AFQMC predicts that zinc cyanamide (ZnCN2) in C2/m has a cohesive energy per atom of 4.699 eV atom⁻¹.
AFQMC predicts that ZnSiO3 in Amm2 has a cohesive energy per atom of 5.307 eV atom⁻¹.
AFQMC predicts that SrCa2Te3 in Immm has a cohesive energy per atom of 4.009 eV atom⁻¹.
AFQMC gives CaAg2Se2 in P-3m1 a cohesive energy per atom of 3.477 eV atom⁻¹.
AFQMC gives barium silicofluoride (BaSiF6) in R-3 a cohesive energy per atom of 5.269 eV atom⁻¹.
AFQMC predicts that potassium bismuth sulfide (KBiS2) in P-3m1 has a cohesive energy per atom of 3.259 eV atom⁻¹.
AFQMC predicts that BAlPSb in R3m has a cohesive energy per atom of 4.186 eV atom⁻¹.
AFQMC gives CaHOF in Pmn21 a cohesive energy per atom of 4.788 eV atom⁻¹.
AFQMC gives Cs2CaH4 in I4/mmm a cohesive energy per atom of 2.266 eV atom⁻¹.
AFQMC predicts that calcium selenide (CaSe) in P63/mmc has a cohesive energy per atom of 4.434 eV atom⁻¹. Experimentally, CaSe (Fm-3m) has a cohesive energy of 185 kcal/mol (six-coordinate structure).
AFQMC gives InB4PSb4 in I-4 a cohesive energy per atom of 3.887 eV atom⁻¹.
AFQMC gives AlB2P3 in P3m1 a cohesive energy per atom of 4.681 eV atom⁻¹.
AFQMC predicts that SiN2 in Pa-3 has a cohesive energy per atom of 5.488 eV atom⁻¹.
AFQMC predicts that Li4CdN2 in R-3m has a cohesive energy per atom of 2.815 eV atom⁻¹.
AFQMC predicts that Si3CN4 in Pm has a cohesive energy per atom of 5.602 eV atom⁻¹.
AFQMC gives Rb2SeCl4IBr in I4mm a cohesive energy per atom of 2.517 eV atom⁻¹.
AFQMC predicts that KNa2CuO2 in I4/mmm has a cohesive energy per atom of 3.262 eV atom⁻¹.
AFQMC predicts that NaLi2AlF6 in R-3 has a cohesive energy per atom of 4.766 eV atom⁻¹.
AFQMC predicts that antimony sulfobromide (SbSBr) in C2/m has a cohesive energy per atom of 2.912 eV atom⁻¹.
AFQMC predicts that Ca2SeS in R-3m has a cohesive energy per atom of 4.697 eV atom⁻¹.
AFQMC gives hexagonal boron nitride a cohesive energy per atom of 6.768 eV atom⁻¹. When it is measured, the cohesive energy is 6.6 eV per atom (hexagonal).
AFQMC gives Al5N2PAs2 in Cm a cohesive energy per atom of 4.489 eV atom⁻¹.
AFQMC gives AuAlTe2 in R-3m a cohesive energy per atom of 3.257 eV atom⁻¹.
AFQMC gives InBr2I in C2/m a cohesive energy per atom of 2.156 eV atom⁻¹.
AFQMC gives InAlAsSb in P3m1 a cohesive energy per atom of 3.318 eV atom⁻¹.
AFQMC predicts that rock-salt sodium bromide has a cohesive energy per atom of 3.104 eV atom⁻¹. When it is measured, the cohesive energy is 138.6 kcal/mol, or 3.005 eV per atom.
AFQMC predicts that KAlBiH in P3m1 has a cohesive energy per atom of 2.696 eV atom⁻¹.
AFQMC predicts that Al2Si2SO5 in Cm has a cohesive energy per atom of 5.930 eV atom⁻¹.
AFQMC gives K2PbBr4 in C2/m a cohesive energy per atom of 3.107 eV atom⁻¹.
AFQMC predicts that Sr2SbAsH2 in Pm has a cohesive energy per atom of 3.032 eV atom⁻¹.
AFQMC gives zinc-blende GaP in F-43m a cohesive energy per atom of 3.762 eV atom⁻¹. As measured, it has a cohesive energy of 163 kcal/mol, or 3.53 eV per atom (four-coordinate structure).
AFQMC gives ordered Ge0.5Sn0.5S in Amm2 a cohesive energy per atom of 3.681 eV atom⁻¹.